Computed values

compound	theory	remark	result	experiment
3C-Ag(111) on cubic InAs(111)A	r2SCAN+rVV10	-	shortest interatomic distance across the interface 2.84 Å; interfacial dipole 0.549 eV	-
rock-salt NbN(100)/NaCl-type LiI(100) stack	r2SCAN+rVV10 with HSE06 band edges	this method failed a lab check: a barrier's change between two metals on one substrate	φBn 2.02 eV; φBp 2.94 eV	-
film of Hf(0001) on polar orthorhombic hafnia-structured HfO2(110)	r2SCAN+rVV10 with HSE06 band edges	-	φBn 1.44 eV	Hf on HfO2: Schottky barrier for electrons = 2.15 eV (passive or anodic film on its parent metal, in electrolyte, internal photoemission)
tetragonal NbRu(101) on cubic TiC(100)	r2SCAN+rVV10	-	W_sep 3.85 J/m^2; shortest interatomic distance across the interface 2.14 Å; Φ(film) − Φ(substrate) -0.0754 eV	-
3C-Ag(100) on triclinic Nb2Se9(001)	r2SCAN+rVV10	this method failed a lab check: work of separation	W_sep 0.939 J/m^2	-
film of TiN(001) on ZnO(10−10)	r2SCAN+rVV10	-	metal–substrate distance 2.12 Å	-
In(101)/1L HfS2 junction	r2SCAN+rVV10 with HSE06 band edges	this method failed a lab check: a barrier's change between two contacts, against spectra	φBn 0.246 eV; φBp 1.81 eV	-
rhombohedral Bi2Te2Se(0001) on cubic BaF2(111)	r2SCAN+rVV10 with HSE06 band edges	-	valence-band offset (film minus the substrate) 3.59 eV; conduction-band offset (film minus the substrate) -4.95 eV	-
Ge0.1875Si0.8125/Si0.5Ge0.40625Sn0.09375 interface grown on Ge(001)	HSE06+SOC	-	conduction-band offset (second layer minus the first layer) 0.421 eV; valence-band offset (first layer minus the second layer) -0.167 eV; calculated bandgap of the first layer 0.513 eV; calculated bandgap of the second layer 0.768 eV	-
interface between Al and GaSb(110)	r2SCAN with HSE06 band edges	this method failed a lab check: a barrier's change between two contacts on one III–V crystal; this method failed a lab check: a barrier's change between two nitrides or other such compounds on Si or Ge	φBn 0.402 eV; φBp 0.136 eV	Al on GaSb: Schottky barrier for electrons = 0.6 eV (300 K, n-type; average where reported values spread)
hexagonal NbN(10-12) on rhombohedral CuGaO2(01-12)	r2SCAN+rVV10	this method failed a lab check: work of separation	W_sep 3.27 J/m^2	-
Pnma LaAsTe(001) on Fd-3m Si(100), fit 3	r2SCAN+rVV10	-	W_sep 1.37 J/m^2; shortest interatomic distance across the interface 2.52 Å; interfacial dipole -0.772 eV	-
monoclinic MoO2(10-1) on tetragonal AlGaAs2(100) [zincblende (110)]	r2SCAN+rVV10	this method failed a lab check: work of separation	W_sep 1.03 J/m^2	-
hexagonal Hf(10-11)/monoclinic As2Se3(010) stack	r2SCAN+rVV10 with HSE06 band edges	this method failed a lab check: a barrier's change between two metals on one substrate	φBn 1.22 eV; φBp 0.748 eV	-
P4/nmm PrOCl(001) on Fm-3m CaSe(100), fit 2	r2SCAN+rVV10	-	W_sep 0.276 J/m^2; shortest interatomic distance across the interface 3.13 Å; interfacial dipole -0.0309 eV	-
NiSi2(110)/1L MoSi2N4 junction	r2SCAN+rVV10	-	ideal work of separation (unrelaxed) 0.339 J/m^2; interlayer spacing at the contact 3.47 Å; WF of the contact 4.80 eV; VL shift on addition of the two-dimensional layer -0.377 eV	-
R-3m RbLaO2(10-14) on Pm-3m SrTiO3(100)	r2SCAN+rVV10	-	W_sep 2.74 J/m^2; shortest interatomic distance across the interface 1.91 Å; interfacial dipole -2.94 eV	-
chalcopyrite AgAlTe2(110) on SiO2(100) [I-42d]	r2SCAN+rVV10 with HSE06 band edges	-	valence-band offset (film minus the substrate) 3.67 eV; conduction-band offset (film minus the substrate) -2.20 eV	-
R-3m NaInS2(10-14) on P63/mmc WSe2(0001)	r2SCAN+rVV10	-	W_sep 0.308 J/m^2; shortest interatomic distance across the interface 3.48 Å; interfacial dipole 0.0283 eV	-
film of Cr(110) on AlF3(11−20)	r2SCAN+rVV10	this method failed a lab check: a work of adhesion's change between two substrates	W_sep 0.830 J/m^2; work of adhesion Wad (at most 2γ_metal) 0.827 J/m^2; wetting angle 137 °	-
Mn5Si3-type Si3Y5	r2SCAN+rVV10	-	adhesion energy per unit area on MgO(001) at the r²SCAN+rVV10 level 0.62 J/m^2; specific interfacial energy σ with the (001) face of MgO calculated using r2SCAN+rVV10 1.99 J/m^2; Wad/W_coh with MgO(001) (r²SCAN+rVV10) 0.23	-
trigonal Ta2C(0001)/tetragonal AgGaSe2(103) stack	r2SCAN+rVV10 with HSE06 band edges	this method failed a lab check: a barrier's change between two metals on one substrate	φBn 0.137 eV; φBp 1.25 eV	-
cubic LaRu2(111) on monoclinic Ga4GeO8(20-1)	r2SCAN+rVV10	this method failed a lab check: work of separation	W_sep 1.49 J/m^2	-
cubic SrZrO3(100) on cubic Si(100)	r2SCAN+rVV10 with HSE06 band edges	-	valence-band offset (film minus the substrate) -3.81 eV; conduction-band offset (film minus the substrate) -0.0735 eV	-
mullite-type Bi2Al4O9(010) on rhombohedral CaPtF6(01-12)	r2SCAN+rVV10	-	W_sep 0.250 J/m^2; shortest interatomic distance across the interface 2.50 Å; interfacial dipole -0.874 eV	-
orthorhombic HfSi2(021) on cubic PbS(111), fit 2	r2SCAN+rVV10	-	shortest interatomic distance across the interface 2.93 Å; interfacial dipole 0.913 eV	-
hexagonal Ru7B3(0001) on hexagonal Si3N4(0001)	r2SCAN+rVV10	-	shortest interatomic distance across the interface 2.05 Å; interfacial dipole -0.428 eV	-
cubic PbS(100) on cubic GaAs(100), fit 2	r2SCAN+rVV10 with HSE06 band edges	-	valence-band offset (film minus the substrate) -0.186 eV; conduction-band offset (film minus the substrate) -1.05 eV	-
monoclinic VS4(11-1) on orthorhombic MoO3(100)	r2SCAN+rVV10	-	W_sep 0.252 J/m^2; shortest interatomic distance across the interface 2.85 Å; interfacial dipole -1.86 eV	-
ε-Ni3N(10-11) on hexagonal InN(10-10)	r2SCAN+rVV10	-	shortest interatomic distance across the interface 1.85 Å; interfacial dipole -0.276 eV	-
Nowotny–Juza LiZnP(110) on tetragonal Cu2ZnGeSe4(001)	r2SCAN+rVV10	-	W_sep 0.628 J/m^2; shortest interatomic distance across the interface 2.27 Å; interfacial dipole -0.401 eV	-
orthorhombic Zr2Se(100) on hexagonal CaIn2P2(0001)	r2SCAN+rVV10	this method failed a lab check: work of separation	W_sep 1.50 J/m^2	-